Calculated properties

- Ag2SnTeSe2 [Cmc21], holes: r2SCAN+SOC (remark: The undoped crystal's own electrons and holes change the coefficient by 10 μV/K or more up to 10¹⁸ per cm³ at 300 K, up to 10¹⁹ at 600 K and up to 10²⁰ at 900 K, and the second set's often at heavier doping and lower temperature too. Those values, of which some even have their sign reversed, hang on the gap, and on giving electrons and holes the same relaxation time. r2SCAN usually makes a gap too narrow. HSE06 gives these bands a gap of 0.63 eV) S (900 K, doping 1e+18 cm⁻³) -102 uV/K, S (900 K, doping 1e+19 cm⁻³) 4 uV/K, S (900 K, doping 1e+20 cm⁻³) 263 uV/K, S (900 K, doping 1e+21 cm⁻³) 130 uV/K
- Ca2PO3N [Pnma], conduction electrons: HSE06+SOC peak thermoelectric power factor per relaxation time at 300 K for a thermopower magnitude of 100 μV/K or more 3.1 ×10¹⁰ W/(m K² s), peak thermoelectric power factor per relaxation time at 600 K for a thermopower magnitude of 100 μV/K or more 9.2 ×10¹⁰ W/(m K² s), peak thermoelectric power factor per relaxation time at 900 K for a thermopower magnitude of 100 μV/K or more 21 ×10¹⁰ W/(m K² s)